DFT results

| formula | system | functional | remark | ⟨ICOHP⟩ of Br–Si bonds, added Br bound to 1 Si [eV] | mean bromine–silicon bond order (ICOBI) for added bromine bound to 1 Si |
|---|---|---|---|---|---|
| Br-substituted β-Si3N4(10-10) (3.0 N nm⁻² removed from the bare surface, 3 Br added per N removed) | 1.32 nm² cell | r2SCAN+rVV10 | a rebuilt layer, which a real surface needn't reach; from a provisional projection; this coverage is unstable against its neighbours, or a lower structure was missed | -7.08 | 0.94 |